Computed values

When gaseous PdCpF (name: (cyclopentadienyl)fluoropalladium) is calculated with ωB97M-V//ωB97X-D3(BJ) (remark: a ground state's spin is unsure), the electronic energy of the singlet state with respect to the triplet state is 0.12 eV.

We ran r2SCAN-D4//ωB97X-D3(BJ) on gaseous Ru(acac)(cod)⁺ (triplet, cation of: (acetylacetonato)(1,5-cyclooctadiene)ruthenium) and found that its electronic energy of the singlet state with respect to the triplet state is 0.41 eV.

We ran B2GP-PLYP-D3(BJ)//ωB97X-D3(BJ) on gaseous MoI3⁺ (triplet, cation of: molybdenum triiodide) (remark: the singlet is spin-contaminated, so the true gap may differ much) and found that its electronic energy of the singlet state with respect to the triplet state is 0.23 eV.

We ran B2GP-PLYP-D3(BJ)//ωB97X-D3(BJ) on gaseous SOCl⁻ (triplet, anion of: chlorooxosulfur) (remark: a ground state's spin is unsure) and found that its electronic energy of the singlet state with respect to the triplet state is 0.11 eV.